DFT results

formula	system	functional	remark	result
Y-doped Σ9 (221)[1-10] symmetric tilt grain boundary of fcc Cu	one solute atom per 0.77 nm²	DFT (PBEsol)	only its sign in r2SCAN was checked against measurements	change in Griffith work of interfacial separation per solute atom (Rice-Wang, negative if embrittling), solute at the energetically preferred site on either fracture surface -0.59 eV
La at the Mo Σ3 (112) symmetric tilt GB with [1-10] tilt axis (bcc)	one solute atom per 0.73 nm²	r2SCAN meta-GGA	only its sign was checked against measurements	change in Griffith work of interfacial separation per solute atom (Rice-Wang, negative if embrittling), solute at the energetically preferred site on either fracture surface -4.38 eV; change in ideal work of separation per area, solute in its most stable free-surface site on either side -0.96 J/m²